Computed values

[r2SCAN+rVV10 with HSE06 band edges] K2Au2SnS4 (P-1), Sb incorporated on the Sn sublattice, under the most favorable growth conditions for the defect: formation energy with Fermi level in mid gap = 0.74 eV
[r2SCAN with HSE06 band edges] KErO2 (R-3m), Ba incorporated on the K sublattice, under the most favorable growth conditions for the defect (remark: further charges may be stable): formation energy with Fermi level in mid gap = -0.32 eV